Computed values

zirconium trisulphide [#63], at 1.5 GPa by DD-r²SCANH => calculated smallest valence-to-conduction band gap at the same k-point 1.974 eV [measured: ZrS3 (ZrSe3 type, P21/m) at ambient pressure: smallest direct gap 2.57 eV (single crystal, E perpendicular to b, optical absorption)]
MnRh2Cu6 [#12] by DFT (PBEsol) => theoretical density 9.854 g/cm³, mean NN distance 2.507 Å, lattice parameter a 11.01 Å, cell length b 3.581 Å, unit cell dimension c 5.783 Å, cell angle beta (conventional cell) 108.4 degrees
SrTe3 [#113] by AM05 => formation energy -0.87 eV atom⁻¹
NbRuCo4 [F-43m], +1.5% biaxial strain in the (111) plane, other dimensions held by DFT (PBEsol) => density of electronic states g(E) within roughly 0.2 eV on either side of the Fermi level 1.313 states/eV per atom, spin polarization ratio near the Fermi energy -45.21 %, max. atomic spin moment ms 1.438 μ_B, magnetocrystalline anisotropy energy (positive for an easy axis) -0.014 meV per atom, magnetocrystalline anisotropy energy density (positive for an easy axis) -0.184 MJ/m³, μ_orb of the most magnetic element 0.069 μ_B
MnN2S2 [#164] by r²SCAN+rVV10 => directionally averaged hole effective mass (harmonic mean) 0.894 m₀, max. atomic spin moment ms 3.158 μ_B
TaAuGa2 [P4/mmm] by HSE06 hybrid DFT => formation energy -0.19 eV atom⁻¹
Cd6S2SeTe3 [#156] by r2SCAN meta-GGA => formation energy -0.63 eV atom⁻¹
beta-SrSi2 [I41/amd] by DFT (PBEsol) => density of electronic states g(E) within roughly 0.2 eV on either side of the Fermi level 0.281 states/eV per atom
scandium orthotantalate [#1] by HSE06 hybrid DFT => average volume per atom 11.7 Å³/atom
V5Se4 [#87], +1.5% biaxial strain in the (001) plane by PET-MAD-S 1.6 (machine-learned potential) => average volume per atom 16.2 Å³/atom
VPt4Si5 [#156] by DFT (PBEsol) => density of electronic states g(E) within roughly 0.2 eV on either side of the Fermi level 0.385 states/eV per atom
LaCu6As2 [P4/mmm] by DFT (PBEsol) => formation energy -0.35 eV atom⁻¹
Li3Hg2In3Se8 [#81] by PET-OMat-S (machine-learned potential) => shear modulus (VRH average) 13.99 GPa, VRH Young's modulus 36.71 GPa, stiffness matrix element C11 42.96 GPa, stiffness matrix element C12 25.29 GPa, stiffness matrix element C13 27.71 GPa, stiffness matrix element C33 45.90 GPa
Sr3Zr2O7 [#139] by HSE06 hybrid DFT => average volume per atom 14.9 Å³/atom
Ca2OsBiO6 [#148], -2% biaxial strain in the (0001) plane by HSE06 hybrid DFT => max. atomic spin moment ms 2.246 μ_B, median energy of optical excitations 6.857 eV, strain energy Es 10.81 meV per atom, average in-plane stress (tensile positive) -6.106 GPa
Cu3Au-type TiPt3, -1% uniaxial strain along [110] by PBEsol+D3(BJ) (remark: doubtful) => density of electronic states g(E) within roughly 0.2 eV on either side of the Fermi level 0.454 states/eV per atom, mean magnitude of the group velocity on the Fermi surface 2.545 10⁵ m/s
ZnAuSb [#186] by MACE-MPA-0 (machine-learned potential) => shear modulus (VRH average) 9.56 GPa, VRH Young's modulus 27.25 GPa, stiffness matrix element C11 70.43 GPa, stiffness matrix element C12 53.13 GPa, stiffness matrix element C13 51.94 GPa, stiffness matrix element C33 91.38 GPa
CaFe2Si2 [#139] by HSE06 hybrid DFT (remark: doubtful) => average volume per atom 15.6 Å³/atom
C12H10Cl2HgN2O4 [#2], at 2 GPa by HSE06+D3 (remark: doubtful) => directionally averaged hole effective mass (harmonic mean) 1.834 m₀
Ge9Si2C [P3m1] by r2SCAN meta-GGA => density of electronic states g(E) within roughly 0.4 eV on either side of the Fermi level 0.078 states/eV per atom
Al4BAs5 [#119] by r2SCAN meta-GGA => formation energy -0.40 eV atom⁻¹
ReNi7 [Fm-3m] by AM05 => net magnetization 0.14 Bohr magnetons per atom
HfSn3O8 [#89] by MS-B86bl => calculated smallest valence-to-conduction band gap at the same k-point 1.732 eV
TiMnAu6 [P4/mmm] by MACE-MPA-0 (machine-learned potential) => average volume per atom 17.7 Å³/atom